Li3AgH4Se2S2 (P1) (1 + 1 superlattice) was studied in HSE06 hybrid DFT, where its atomic volume equals 17.7 Å3/atom.
WIr2Pt2 (P4/n, tetragonal) (2 + 2 superlattice) was studied in DFT (PBEsol), where its heat of formation equals -0.22 eV per atom.
SrCaMo2O8 (I-4) (1 + 1 superlattice) was studied in r2SCAN meta-GGA, where its electron band mass equals 2.75 m₀.
Within WC, Mo2SiGe3 (Amm2, orthorhombic) is found to have a N(E) within ~0.4 eV of EF of 0.219 states/eV per atom.
Within r2SCAN+D3(BJ)-ATM, Ta2W (P4/mmm, tetragonal) is found to have an atomic volume of 17.1 Å3/atom.
In the lab, CdSe (P63mc) shows a density of 5.66 g/cm³. rock-salt cadmium selenide was studied in r2SCAN meta-GGA, where its unit cell dimension a equals 5.691 Å, its mass per unit volume equals 6.896 g/cm3, its average nearest-neighbor distance equals 2.846 Å and its mean interatomic distance between cadmium and its 6 nearest neighbouring atoms equals 2.846 Å.
Within r2SCAN meta-GGA, Ga4PN2Sb (I-4, tetragonal) is found to have an atomic volume of 16.9 Å3/atom.
CdTeSe2 (C2/m, monoclinic) was studied in DFT (PBEsol), where its atomic volume equals 25.6 Å3/atom.
Within SevenNet-0 (machine-learned potential), Pd2AlCu (Pmma, orthorhombic) (2 + 2 superlattice) is found to have a G_VRH of 27.53 GPa, a Young's modulus (Voigt–Reuss–Hill average) of 78.05 GPa, a Poisson's ratio νH in the Hill approximation of 0.417, a longitudinal wave speed cL in a polycrystal of 4.652 km s⁻¹, an aggregate shear-wave velocity VS of 1.751 km s⁻¹ and an elastic-constant Debye temperature TD of 245.3 K.
Within DFT (PBEsol), ZrTaNbN (P4mm) (1 + 1 superlattice) is found to have a heat of formation of -0.95 eV per atom.
MgAu2Al (P63/mmc, hexagonal) was studied in PBEsol+D3(BJ), where its calculated band gap Eg equals 0.00 eV.
Within HSE03, MoPdPt (Cmmm, orthorhombic) (1 + 1 superlattice) is found to have a calculated band gap Eg of 0.00 eV.
Within DFT-LDA, LaKF4 (P4/mmm, tetragonal) is found to have a calculated band gap Eg of 6.74 eV.
Y4CdPdAg2 (P4/nmm, tetragonal) (2 + 2 superlattice) was studied in PET-OMAD-S (machine-learned potential), where its compression modulus equals 73 GPa.
Mg3ZnSe4 (P-43m) was studied in GW (G0W0@PBEsol), where its median optical excitation energy equals 7.237 eV.
Within r2SCAN meta-GGA, TiRhCu4 (F-43m, cubic) is found to have a G_VRH of 64.86 GPa, a Young's modulus (Voigt–Reuss–Hill average) of 174.2 GPa, a C11 of 292.9 GPa, a C12 of 131.2 GPa, a C44 of 55.97 GPa and a Poisson's ratio νH in the Hill approximation of 0.343.